DFT results

Calculations on a (11-20) slab of palladium nickel silicide (PdNiSi4) in R-3m, rhombohedral (3.9 Å film) with GGA-PBEsol yield an average nearest-neighbor distance of 2.355 Å, a film thickness measured between the outermost atomic centers of 2.259 Å and a shortest interatomic distance of 2.286 Å. With r2SCAN+rVV10, we obtain for a 2D slab of alpha-SnO (2 layers) an average nearest-neighbor distance of 2.221 Å, a thickness excluding van der Waals radii of 7.180 Å and an average interlayer spacing of 4.840 Å. With r2SCAN+D3(BJ), we obtain for a 2D slab of BiSb3Se6 in Cm, monoclinic (1 layer) an average nearest-neighbor distance of 2.783 Å, a thickness excluding van der Waals radii of 6.950 Å, a cell length a of 4.037 Å and a lattice parameter b of 7.031 Å. Calculations on a (001)-oriented film of intermetallic Fe4Ni (about 7 Å thick, with Ru for the outermost Fe) with GGA-PBE yield an average nearest-neighbor distance of 2.462 Å, a thickness excluding van der Waals radii of 5.659 Å and a distance from a substituent to the closest unsubstituted atom of the slab of 2.456 Å. Calculations on intermetallic PtPdCu2 (010) in C2/m, monoclinic (6.8 Å film) with GGA-PBE yield an average nearest-neighbor distance of 2.588 Å, a film thickness measured between the outermost atomic centers of 5.427 Å and a shortest interatomic distance of 2.552 Å. With r²SCAN, we obtain for a (001) slab of yttrium scandium nitride (YSc2N3) in Cmcm, orthorhombic (9.3 Å film) an average nearest-neighbor distance of 2.200 Å, a film thickness measured between the outermost atomic centers of 7.161 Å and a shortest interatomic distance of 2.156 Å. With DFT-LDA, we obtain for the (10-10) surface of LiCu2Sn in P63/mmc (3.6 Å film) an average nearest-neighbor distance of 2.430 Å, a film thickness measured between the outermost atomic centers of 2.509 Å and a shortest interatomic distance of 2.365 Å. Calculations on a (010) slab of nickel silicide (Ni2Si) in Pnma, orthorhombic (7.4 Å film) with GGA-PBEsol yield an average nearest-neighbor distance of 2.282 Å, a film thickness measured between the outermost atomic centers of 5.666 Å and a shortest interatomic distance of 2.249 Å. Calculations on L12 Fe3Ga (111) (4.2 Å film) with GGA-PBEsol yield an average nearest-neighbor distance of 2.414 Å, a film thickness measured between the outermost atomic centers of 2.650 Å and a shortest interatomic distance of 2.360 Å. With GGA-PBE, we obtain for a (110) slab of molybdenum cobalt silicide (MoCoSi) in F-43m, cubic (3.9 Å film) an average nearest-neighbor distance of 2.263 Å, a film thickness measured between the outermost atomic centers of 2.026 Å and a shortest interatomic distance of 2.223 Å. With DFT-LDA, we obtain for intermetallic RhCo (100) in Pmmn, orthorhombic (7.8 Å film) an average nearest-neighbor distance of 2.422 Å, a film thickness measured between the outermost atomic centers of 6.404 Å and a shortest interatomic distance of 2.365 Å. Calculations on the (110) surface of RuNiCu3 in I4mm (3.6 Å film) with GGA-PBEsol yield an average nearest-neighbor distance of 2.391 Å, a film thickness measured between the outermost atomic centers of 1.792 Å and a shortest interatomic distance of 2.298 Å. With GGA-PBEsol, we obtain for orthorhombic MgGeN2 (010) in Pna21, orthorhombic (6.6 Å film) an average nearest-neighbor distance of 1.860 Å, a film thickness measured between the outermost atomic centers of 5.321 Å and a shortest interatomic distance of 1.749 Å. With GGA-PBE, we obtain for intermetallic CuAu (010) in C2/m, monoclinic (13.7 Å film) an average nearest-neighbor distance of 2.673 Å, a film thickness measured between the outermost atomic centers of 12.24 Å and a shortest interatomic distance of 2.579 Å. Calculations on a (110) slab of iron cobalt nickel boride (Fe2CoNiB2) in Fmm2, orthorhombic (7.1 Å film) with GGA-PBEsol yield an average nearest-neighbor distance of 2.024 Å, a film thickness measured between the outermost atomic centers of 6.331 Å and a shortest interatomic distance of 1.925 Å. Calculations on a (100) slab of potassium barium antimonide (K5Ba2Sb3) in I4/mmm, tetragonal (11.6 Å film) with GGA-PBEsol yield an average nearest-neighbor distance of 3.465 Å, a film thickness measured between the outermost atomic centers of 9.620 Å and a shortest interatomic distance of 3.383 Å.